We ran WC on trigonal ordered Cs₁.₅Rb₀.₅NaAs (P3m1, trigonal) (remark: doubtful) and found that its hole mass (harmonic mean over directions) is 2.316 m_e.

When an Ag atom occupying a Sn lattice site (Ag_Sn) in trigonal Pb5 S5 Se1 Sn1 (P3m1, trigonal) (1 in every 4 substituted) is calculated with hybrid DFT (HSE06) (remark: doubtful: it includes the strain energy of another functional's geometry), the substitution energy is 0.9 eV.

When a neutral Br self-interstitial (Brᵢ) in orthorhombic Br2 Sn1 (Pnma, orthorhombic) (supercell of 24 atoms, under tin-rich conditions) is calculated with MACE-MPA-0 (machine-learned potential) (remark: doubtful: it includes the strain energy of another functional's geometry), the formation energy is 2.7 eV.

We ran hybrid DFT (HSE06) on a (100) film of Cu5Zn2Al (about 7 Å thick ({110} on the underlying tetragonal axes)) and found that its computed band gap is 0.0 eV.

We ran PBEsol+D3(BJ) on a sheet of BaSbSe2F (P21/c) (2 layers) and found that its ionization potential is 5.6 eV.

When hexagonal Cr2 Mo1 (10-10) (P6₃/mmc, hexagonal) (8.2 Å thin film) is calculated with TM, the work function is 4.5 eV.

We ran hybrid DFT (HSE06) on tetragonal Al1 Co2 Mo1 (110) (P4/mmm, tetragonal) (9.5 Å thin film) and found that its density of states within about 0.2 eV of the Fermi level is 0.486 states/eV per atom.

We ran DFT-PBEsol on La substituting for Y in BaYF5 (C2/c) (1 in 4) and found that its substitution energy is 0.3 eV.

When monoclinic Ag1 Au3 Ca2 S8 Si2 (P2, monoclinic) is calculated with SCAN+rVV10, the onset of strong absorption (10 per μm) is 2.925 eV, the reflectance at 589 nm is 22.36 %, the refractive index at 589 nm is 2.793, the extinction coefficient at 589 nm is 0.029, the refractive index at 193 nm is 2.187 and the extinction coefficient at 193 nm is 1.552.

When monoclinic Ga3 In3 P4 Sb2 (Cm, monoclinic) is calculated with MACE-MPA-0 (machine-learned potential), the longitudinal speed of sound in a polycrystal is 4.463 km/s, the transverse speed of sound in a polycrystal is 2.402 km/s and the elastic Debye temperature is 267.8 K.

We ran DFT-PBEsol on monoclinic Ir2 La5 (001) (C2/c, monoclinic) (3.6 Å thin film) and found that its surface energy is 1.0 J/m².

When a sheet of Mo2Se3Te (C2/m) (2 layers) is calculated with optB88-vdW, the cleavage energy is 0.4 J/m².